First-principles data

Within LAK with a full core hole on r2SCAN geometries, the mean spectrum of 8 random O atoms in underdense amorphous InGaZnO4 of density 5.24 g/cm³ (sample 7, generated by quenching, no defect introduced, smeared by 1 eV, energy axis anchored to the peak position measured for ZnO) (remark: not checked against measurements; a learned potential made the glass) is found to have a X-ray absorption cross section at the single peak of the oxygen K edge of 0.97 Mb.

Within r2SCAN with a full core hole, an O atom (neighbours Ga at 1.81 Å (which has 4 O), Zn at 1.91 Å (4 O), Zn at 1.96 Å (4 O); 2.28 Å from the defect) at an O vacancy (charge +2; the missing O was bonded to 2 Ga and 1 Zn; nearest metals Ga at 2.0 Å, Ga at 2.1 Å, Zn at 2.1 Å, Ga at 2.2 Å and Ga at 3.2 Å) in a-Ga-Zn-O (cation ratio Ga:Zn = 1:1) (spectral broadening 1 eV, measured ZnO peak used as the energy calibration standard) (remark: not checked against measurements; a learned potential made the glass; includes a lasting rearrangement of the glass) is found to have a σ_peak (O K-edge absorption, 1st of 2 peaks) of 1.10 Mb and a σ_abs at O K-edge peak 2 of 2 of 0.46 Mb.

Within LAK with a full core hole on r2SCAN geometries, an O atom (neighbours Zn at 1.92 Å (which has 4 O), Zn at 2.02 Å (5 O), In at 2.15 Å (5 O), In at 2.23 Å (6 O)) in a-In-Zn-O (cation ratio In:Zn = 2:1) (sample 7, generated by quenching, no defect introduced, smeared by 1 eV, energy axis anchored to the peak position measured for ZnO) (remark: not checked against measurements; a learned potential made the glass) is found to have a σ_peak (O K-edge absorption, 1st of 4 peaks) of 0.88 Mb, a σ_abs at O K-edge peak 2 of 4 of 0.79 Mb, an O K-edge XAS peak height (absolute cross section, 3rd of 4 peaks) of 0.75 Mb and a σ_peak (O K-edge, peak 4 of 4) of 0.34 Mb.

Within r2SCAN with a full core hole, an O atom (neighbours Zn at 1.91 Å (which has 4 O), Zn at 1.94 Å (4 O), Zn at 1.97 Å (4 O), Zn at 2.01 Å (4 O)) in amorphous In-Zn oxide (In:Zn = 1:2) (defect-free, quenched sample 2, 1 eV broadening, energy scale calibrated to ZnO's measured peak) (remark: not checked against measurements; a learned potential made the glass) is found to have a σ_peak (O K-edge absorption, 1st of 2 peaks) of 1.46 Mb and a σ_abs at O K-edge peak 2 of 2 of 0.50 Mb.

Within LAK with a full core hole on r2SCAN geometries, an O atom (neighbours Ga at 1.84 Å (which has 4 O), Ga at 1.93 Å (5 O), Zn at 1.97 Å (4 O)) in a-Ga-Zn-O (cation ratio Ga:Zn = 5:1) (sample 4, generated by quenching, no defect introduced, smeared by 1 eV, energy axis anchored to the peak position measured for ZnO) (remark: not checked against measurements; a learned potential made the glass) is found to have a σ_peak (O K-edge absorption, 1st of 5 peaks) of 1.12 Mb, a σ_abs at O K-edge peak 2 of 5 of 1.09 Mb, an O K-edge XAS peak height (absolute cross section, 3rd of 5 peaks) of 0.89 Mb, a σ_peak (O K-edge, peak 4 of 5) of 0.52 Mb and a σ_peak (O K-edge, peak 5 of 5) of 0.39 Mb.

Within r2SCAN with half a core hole, an O atom (neighbours Ga at 1.94 Å (which has 5 O), Zn at 2.09 Å (4 O), In at 2.23 Å (6 O), In at 2.38 Å (6 O)) in amorphous In-Ga-Zn oxide (In:Ga:Zn = 1:2:1) (defect-free, quenched sample 7, 1 eV broadening, energy scale calibrated to ZnO's measured peak) (remark: not checked against measurements; a learned potential made the glass) is found to have a σ_peak (O K-edge absorption, 1st of 3 peaks) of 1.09 Mb, a σ_abs at O K-edge peak 2 of 3 of 0.86 Mb and an O K-edge XAS peak height (absolute cross section, 3rd of 3 peaks) of 1.14 Mb.

An O atom (neighbours Ga at 1.80 Å (which has 4 O), Zn at 1.91 Å (4 O), Zn at 1.92 Å (4 O)) in a-InGaZnO (In:Ga:Zn = 1:3:6) (sample 6, generated by quenching, no defect introduced, smeared by 1 eV, energy axis anchored to the peak position measured for ZnO) was studied in r2SCAN with a full core hole (remark: not checked against measurements; a learned potential made the glass), where its σ_peak (O K-edge absorption, 1st of 4 peaks) equals 1.14 Mb, its σ_abs at O K-edge peak 2 of 4 equals 0.97 Mb, its O K-edge XAS peak height (absolute cross section, 3rd of 4 peaks) equals 0.56 Mb and its σ_peak (O K-edge, peak 4 of 4) equals 0.52 Mb.

An O atom (of a hydroxyl; neighbours In at 2.15 Å (which has 6 O), In at 2.24 Å (6 O), In at 2.39 Å (5 O); H at 0.981 Å; 0.98 Å from the defect) at interstitial H (charge +1; as a hydroxyl; nearest metals Ga at 2.6 Å, In at 2.6 Å, Ga at 2.7 Å, In at 2.8 Å and In at 3.0 Å) in amorphous In-Ga-Zn oxide (In:Ga:Zn = 2:3:1) (1 eV broadening, energy scale calibrated to ZnO's measured peak) was studied in r2SCAN with half a core hole (remark: not checked against measurements; a learned potential made the glass), where its σ_peak (O K-edge absorption, 1st of 2 peaks) equals 0.65 Mb and its σ_abs at O K-edge peak 2 of 2 equals 1.37 Mb.

Within r2SCAN with a full core hole, an O atom (neighbours Ga at 1.85 Å (which has 4 O), Ga at 1.86 Å (4 O), Ga at 1.97 Å (5 O)) in a-InGaZnO (In:Ga:Zn = 1:4:1) (sample 2, generated by quenching, no defect introduced, smeared by 1 eV, energy axis anchored to the peak position measured for ZnO) (remark: not checked against measurements; a learned potential made the glass) is found to have a σ_peak (O K-edge absorption, 1st of 3 peaks) of 1.15 Mb, a σ_abs at O K-edge peak 2 of 3 of 0.80 Mb and an O K-edge XAS peak height (absolute cross section, 3rd of 3 peaks) of 0.71 Mb.

An O atom (neighbours Zn at 1.91 Å (which has 4 O), Zn at 1.99 Å (4 O), Zn at 2.02 Å (4 O), Zn at 2.49 Å (5 O)) in a-Ga-Zn-O (cation ratio Ga:Zn = 1:5) (sample 7, generated by quenching, no defect introduced, smeared by 1 eV, energy axis anchored to the peak position measured for ZnO) was studied in LAK with a full core hole on r2SCAN geometries (remark: not checked against measurements; a learned potential made the glass), where its σ_peak (O K-edge absorption, 1st of 2 peaks) equals 1.00 Mb and its σ_abs at O K-edge peak 2 of 2 equals 0.66 Mb.

An O atom (neighbours Ga at 1.89 Å (which has 5 O), Ga at 1.91 Å (5 O), In at 2.20 Å (6 O)) in a-In-Ga-O (cation ratio In:Ga = 1:2) (sample 3, generated by quenching, no defect introduced, smeared by 1 eV, energy axis anchored to the peak position measured for ZnO) was studied in LAK with a full core hole on r2SCAN geometries (remark: not checked against measurements; a learned potential made the glass), where its σ_peak (O K-edge absorption, 1st of 4 peaks) equals 1.26 Mb, its σ_abs at O K-edge peak 2 of 4 equals 0.83 Mb, its O K-edge XAS peak height (absolute cross section, 3rd of 4 peaks) equals 0.66 Mb and its σ_peak (O K-edge, peak 4 of 4) equals 0.50 Mb.